Simulation summary

## KVMoO6 (Cc)
r2SCAN results
atomic volume: 14.8 Å^3/atom

## tetragonal AlSi2 (112) surface (I41/amd)
r2SCAN results
surface energy per unit area: 0.78 J/m²

## monoclinic (NO)(CO2)(BF4) (P21/m)
r2SCAN+rVV10 results
atomic volume: 11.9 Å^3/atom

## tetragonal VTe4 (P4/mcc)
Boltzmann equation in r2SCAN+rVV10 results
off-diagonal share of the phonon thermal conductivity at 300 K (r2SCAN including dispersion interactions): 2.00 %
ratio of largest to smallest principal lattice thermal conductivity at 300 K from the phonon Boltzmann equation at the r²SCAN level: 2.06
mean fractional phonon linewidth ⟨Γ/ω⟩ at T = 300 K from vdW-corrected r²SCAN: 0.9 %

## MgTa3O8 (Immm)
r2SCAN results
polarization contrast in reflectance at 633 nm: 3 points
imaginary part of the interband dielectric function averaged over 800–2500 nm: 1.3
mean absorption cross section per unit volume of a small sphere in water at wavelengths from 700 to 1350 nm: 9.4 μm² per μm³
mean absorption cross section per unit volume of a small sphere in water at wavelengths from 400 to 700 nm: 1.8 μm² per μm³

## tetragonal FeAl2N3 (I-4m2)
r2SCAN results
total magnetic moment per atom: 0.00 μ_B/atom

## orthorhombic ZnGa2P2S (Cmc21)
r2SCAN results
heat of formation: -0.63 eV per atom

## trigonal Fr2CsH3 (P-3m1)
r2SCAN results
bulk modulus: 9 GPa

## orthorhombic ordered W0.5Mo0.5Te0.5Se1.5 (Pmn21), temperature: 600, bands: hse06, carriers: electrons, doping: 19
perturbation theory (r2SCAN) results
electronic dielectric constant supplied to AMSET: 13.0

## monoclinic ordered NaIn0.5Al0.5Ge2 (11-2) surface (Cc)
r2SCAN+rVV10 results
remark: perhaps lowered by a distortion
surface energy per unit area: 0.81 J/m²

## orthorhombic V2BeSi3 (100) surface (C2221)
r2SCAN results
surface energy per unit area: 2.28 J/m²

## orthorhombic SrFe2O4 (Pnma)
HSE06 results
computed minimum direct band gap: 2.91 eV